Hg2Mn4Se5Te in P3m1 | SevenNet-l3i5 (machine-learned potential) | G_VRH: 9.36 GPa | modulus of elasticity (Hill average): 26.18 GPa | C11: 59.91 GPa | C12: 43.84 GPa | C13: 34.84 GPa | C33: 49.01 GPa
BaTiO3 in Cmcm, at 4 GPa | DFT-PBEsol | G_VRH: 92.94 GPa | modulus of elasticity (Hill average): 236.8 GPa | relative enthalpy ΔH vs. the Pm-3m polymorph: 231.1 meV per atom; vs observed: BaTiO3 (P4mm) at ambient pressure: Young's modulus = 110 GPa (298 K, poled ceramic); BaTiO3 (tetragonal, P4mm) at ambient pressure: shear modulus = 67 GPa (polycrystal, 293 K, isotropic average from single-crystal data)
Mg3CdZn2O6 in Cm | SevenNet-0 (machine-learned potential) | G_VRH: 37.48 GPa | modulus of elasticity (Hill average): 101.4 GPa | Poisson's ratio (Hill): 0.353 | isotropic aggregate VP: 6.140 km/s | vt (polycrystal): 2.926 km/s | θD from elastic constants: 416.4 K
ZnCl2 in R-3m | optB88-vdW | G_VRH: 14.51 GPa | modulus of elasticity (Hill average): 37.83 GPa | C11: 84.57 GPa | C12: 31.06 GPa | C13: 13.36 GPa
VWC2 in Pmm2 | MACE-MPA-0 (machine-learned potential) | G_VRH: 187.5 GPa | modulus of elasticity (Hill average): 486.1 GPa | Poisson's ratio (Hill): 0.296 | isotropic aggregate VP: 7.701 km/s | vt (polycrystal): 4.143 km/s | θD from elastic constants: 642.7 K
B3 ZrC | DFT-PBEsol | G_VRH: 36.06 GPa | modulus of elasticity (Hill average): 100.3 GPa | C11: 181.8 GPa | C12: 139.2 GPa | C44: 51.31 GPa; vs observed: ZrC (B1, Fm-3m): shear modulus = 178 GPa (300 K), Young's modulus = 400 GPa
Cd4S3Te in P3m1 | MACE-MPA-0 (machine-learned potential) | G_VRH: 13.58 GPa | modulus of elasticity (Hill average): 36.92 GPa | C11: 60.64 GPa | C12: 36.58 GPa | C13: 30.59 GPa | C33: 76.79 GPa
HfWO5 in Pmm2 | PET-OMat-S (machine-learned potential) | G_VRH: 43.26 GPa | modulus of elasticity (Hill average): 119.7 GPa | Poisson's ratio (Hill): 0.384 | isotropic aggregate VP: 5.622 km/s | vt (polycrystal): 2.444 km/s | θD from elastic constants: 337.1 K